| formula | system | functional | remark | net Ru gain per ALD cycle at a substrate temperature of 300 °C [atoms/nm²] |
|---|---|---|---|---|
| thermal ALD recipe for Ru on Ru(0001) (pulse order: (EtCp)Ru(DMPD), N₂O) | doses: 10 Pa for 2 s then 100 Pa for 10 s, with 5 s purges, dmpd: 2,4-dimethylpentadienyl | a mean-field microkinetic model on rev-vdW-DF2 (worse than guessing on published processes) | this model missed its lab check; the model has no sink for the precursor's carbon, so any that stays limits growth; self-limited growth, with solid C favoured | 0.46 |